Simulation summary

Calculations on As4In2Sr3 in #58 (temperature: 300 K) with r²SCAN+rVV10 yield a median free path (heat carriers) of 29 nm, a median speed (heat carriers) of 2.0 km/s and a median lifetime (heat carriers) of 12 ps.
With r²SCAN, we obtain for ordered ZnSe0.75S0.25 in #160 (temperature: 300 K) a median free path (heat carriers) of 210 nm, a median speed (heat carriers) of 2.4 km/s and a median lifetime (heat carriers) of 79 ps.
Calculations on ordered In0.25Ga0.75Se in #186 (temperature: 600 K) with r²SCAN+rVV10 yield a median free path (heat carriers) of 39 nm, a median speed (heat carriers) of 1.8 km/s and a median lifetime (heat carriers) of 17 ps.
With r²SCAN, we obtain for SrSiN2 in P21/c (at 300 K) a median free path (heat carriers) of 5.3 nm, a median speed (heat carriers) of 2.8 km/s and a median lifetime (heat carriers) of 3.0 ps.
Calculations on MnNd4OSe6 in #186 (temperature: 300 K) with r²SCAN yield a median free path (heat carriers) of 4.7 nm, a median speed (heat carriers) of 1.7 km/s and a median lifetime (heat carriers) of 2.4 ps.
With r²SCAN+U+rVV10, we obtain for Cl3MnTl in #62 (temperature: 300 K) a median free path (heat carriers) of 14 nm, a median speed (heat carriers) of 1.4 km/s and a median lifetime (heat carriers) of 11 ps.
Calculations on hexagonal Cl3La (temperature: 300 K) with r²SCAN+rVV10 yield a median free path (heat carriers) of 19 nm, a median speed (heat carriers) of 2.1 km/s and a median lifetime (heat carriers) of 7.3 ps.
Calculations on BaO6SiTe in #149 (temperature: 300 K) with r²SCAN yield a median free path (heat carriers) of 29 nm, a median speed (heat carriers) of 2.8 km/s and a median lifetime (heat carriers) of 11 ps.
With r²SCAN+rVV10, we obtain for BaIn2Se2Te2 in #66 (temperature: 600 K) a median free path (heat carriers) of 12 nm, a median speed (heat carriers) of 1.5 km/s and a median lifetime (heat carriers) of 8.1 ps.
With r²SCAN+rVV10, we obtain for Cs2La2PaSe6 in #12 (temperature: 300 K) a median free path (heat carriers) of 14 nm, a median speed (heat carriers) of 1.5 km/s and a median lifetime (heat carriers) of 10 ps.
With r²SCAN+U, we obtain for NiSeO4 in Cmcm (at 300 K) a median free path (heat carriers) of 38 nm, a median speed (heat carriers) of 3.0 km/s and a median lifetime (heat carriers) of 11 ps.
With r²SCAN+rVV10, we obtain for Ga2Mg2S3Se2 in #164 (temperature: 600 K) a median free path (heat carriers) of 20 nm, a median speed (heat carriers) of 2.5 km/s and a median lifetime (heat carriers) of 8.5 ps.